compound  symmetry  case  method  remark  calculated band gap [eV]  expt.
(010)-oriented InAlSe$_2$ surface  Cc  4.3 Å film  HISS  -  2.43  -
(100)-oriented MgMnSi surface  P4/nmm  3.8 Å film  HSEsol  -  0.00  -
(101)-oriented CsRu$_2$As$_2$ surface  I4/mmm  11.6 Å film  r²SCAN+D3(BJ)-ATM  -  0.00  -
(11$\bar{2}$0)-oriented YGa$_3$Al$_2$ surface  P$\bar{3}$m1  9.0 Å film  HSE06 hybrid DFT  -  0.00  -
Sn3GeSe4  P4/mmm  -  DFT-LDA  -  0.00  -
(010)-oriented Ga$_3$Al$_2$P$_2$Sb$_3$ surface  Cm  6.2 Å film  DFT (PBEsol)  -  0.00  -
Au$_2$MgGeS$_3$Se  Cm  -  HSE06 hybrid DFT  -  1.44  -
Ca4Mg2As2BiSb  Cm  -  evGW@r²SCAN  -  2.05  -
Sr3PdP4  Immm  -  HISS  doubtful  0.33  -
(010)-oriented CsRbPdS$_2$ surface  Imm2  11.0 Å film  HSE06 hybrid DFT  -  1.43  -
SrScCuTe$_3$  P2$_1$/m  -  HSEsol  -  0.91  -
(001)-oriented NdSF surface  P4/nmm  6.8 Å film  r2SCAN meta-GGA  -  1.25  bulk NdSF (tetragonal, PbFCl type, P4/nmm): optical gap 2.6 eV (diffuse reflectance)
(11$\bar{2}$0)-oriented CuSnSb surface  P3m1  4.0 Å film  r2SCAN meta-GGA  -  0.00  -
Mg2Ir2Al  Immm  (010) surface, 8.3 Å film  v2-sregTM  -  0.00  -
Ti$_3$RhZn$_2$  P4mm  -  BLYP  -  0.00  -
YPb3  Pm-3m  -  SCAN  -  0.00  band gap 0 eV (L1_2, a metal, no gap)
Sc4ZrN4  I4/m  (001) surface, 8.9 Å film  DFT (PBEsol)  -  0.00  -
(11$\bar{2}$0)-oriented BaRh$_2$In surface  R$\bar{3}$m  11.5 Å film  HISS  -  0.00  -
WMoSSe3  P21/m  sheet, 1 layer  GLLB-SC  -  2.15  -
(110)-oriented Hg$_2$SSe surface  I$\bar{4}$2d  6.4 Å film  HSE06 hybrid DFT  -  1.53  -
(110)-oriented NaAlSe$_2$ surface  I$\bar{4}$2d  11.7 Å film  GW (G0W0@r²SCAN)  -  4.88  -
(100)-oriented WMo$_2$O$_6$ surface  P4$_2$/mnm  7.4 Å film  HSE06 hybrid DFT  -  0.00  -
HfTi2Si2  P4/mbm  (100) surface, 3.4 Å film  r²SCAN+SOC  -  0.00  -
(100)-oriented D022 VPd$_3$ surface  -  5.7 Å film  v2-sregTM  not the ground state  0.00  -